Simulation summary

With r²SCAN+D3(BJ), we obtain for Ge_i[0] in ordered Ge0.75Si0.25C in #187 (32 atoms/cell) a largest displacement magnitude among host-lattice atoms of 1.104 Å. With r2SCAN, we obtain for a neutral B interstitial in Mg4Au3Bi in R-3m (32-atom cell) a largest displacement magnitude among host-lattice atoms of 1.156 Å. With r2SCAN, we obtain for N_i[0] in ScCu4Al in #216 (24 atoms/cell) a largest displacement magnitude among host-lattice atoms of 0.394 Å. With r2SCAN, we obtain for a neutral Ti interstitial in TiSn3S8 in R-3m (24-atom cell) a largest displacement magnitude among host-lattice atoms of 3.455 Å. With r2SCAN, we obtain for O_i[0] in Sr3Ca2Sb3 in #193 (32 atoms/cell) a largest displacement magnitude among host-lattice atoms of 0.322 Å. With r2SCAN, we obtain for a neutral Rb interstitial in Rb2CN2 in C2/m (35-atom cell) a largest displacement magnitude among host-lattice atoms of 1.681 Å. With r2SCAN, we obtain for a neutral Ir-on-Hf antisite (14-fold site) in Hf6IrSb2 in P31m (27-atom cell) a largest displacement magnitude among host-lattice atoms of 0.212 Å. Calculations on H_i[0] in BaTiN2 in #129 (32 atoms/cell) with r2SCAN yield a largest displacement magnitude among host-lattice atoms of 0.150 Å. With r2SCAN, we obtain for Zn_i[0] in BaZn3Ga in #107 (25 atoms/cell) a largest displacement magnitude among host-lattice atoms of 0.653 Å. With r2SCAN, we obtain for H_i[0] in Sc4Pt3Ag in #166 (32 atoms/cell) a largest displacement magnitude among host-lattice atoms of 0.203 Å. Calculations on C_i[0] in IrPd2Zn5 in #139 (32 atoms/cell) with r2SCAN yield a largest displacement magnitude among host-lattice atoms of 0.228 Å. Calculations on O_i[0] in ordered Ta0.0625Nb0.9375 in #65 (32 atoms/cell) with r2SCAN yield a largest displacement magnitude among host-lattice atoms of 0.384 Å. Calculations on Ru_i[0] in Fr2KRuF6 in #225 (30 atoms/cell) with PBEsol yield a largest displacement magnitude among host-lattice atoms of 0.520 Å. With r2SCAN, we obtain for a neutral H interstitial in Fe2Pd6Au in Fmmm (27-atom cell) a largest displacement magnitude among host-lattice atoms of 0.076 Å. With r2SCAN, we obtain for v_Ga[0] in LaPdGaN in #129 (32 atoms/cell) a largest displacement magnitude among host-lattice atoms of 0.100 Å. Calculations on H_i[0] in ordered GaP0.4As0.2Sb0.4 in #5 (30 atoms/cell) with r2SCAN yield a largest displacement magnitude among host-lattice atoms of 0.511 Å. Calculations on O_i[0] in Pb7SnS6Se2 in #2 (32 atoms/cell) with HSE06 yield a largest displacement magnitude among host-lattice atoms of 0.504 Å. Calculations on O_i[0] in TaRuPt2 in #123 (32 atoms/cell) with r2SCAN yield a largest displacement magnitude among host-lattice atoms of 0.248 Å. Calculations on W_V[0] in VW4CN4 in #156 (40 atoms/cell) with r2SCAN (remark: doubtful: the cells may differ in a second way, such as a distortion that only some of them made, so their differences needn't come from the stated change) yield a largest displacement magnitude among host-lattice atoms of 0.090 Å. Calculations on a neutral Au interstitial in Hf4AuZn3 in Pmm2 (32-atom cell) with r2SCAN (remark: doubtful: a label or description may not fit the structure that was computed) yield a largest displacement magnitude among host-lattice atoms of 2.254 Å. Calculations on Ni_i[0] in BaNbNiAs2 in #119 (25 atoms/cell) with r2SCAN yield a largest displacement magnitude among host-lattice atoms of 1.098 Å. With r2SCAN, we obtain for a neutral La interstitial in La9In3N2 in P-3m1 (28-atom cell) a largest displacement magnitude among host-lattice atoms of 0.814 Å. With r2SCAN, we obtain for a neutral Ba interstitial in Ba3MgTaNbO9 in P3m1 (30-atom cell) a largest displacement magnitude among host-lattice atoms of 1.606 Å. Calculations on B_i[0] in Ca2Cu3ZnGe4 in #115 (30 atoms/cell) with r2SCAN yield a largest displacement magnitude among host-lattice atoms of 0.584 Å.